crystal	case	method	remark	C_Q (e²qQ/h) of ¹⁷O [MHz]	asymmetry parameter η of the electric field gradient tensor
amorphous InGaZnO4 (a-InGaZnO4)	O atom (bonded to 1 In and 3 Zn; 2.79 Å from the defect) at an O vacancy holding one H (charge -1; as H on metal; the missing O was bonded to 1 Ga and 3 Zn; nearest metals Zn at 1.8 Å, Zn at 1.9 Å, Zn at 2.0 Å, Ga at 3.0 Å and In at 3.3 Å)	DFT (r2SCAN)	such values missed their lab check; a learned potential made the glass; it may ionize in a larger cell; metals trap two of the electrons, and in HSE06 such forms are almost never as stable as charge +1; the sign means little, as η is near 1	-1.62	0.99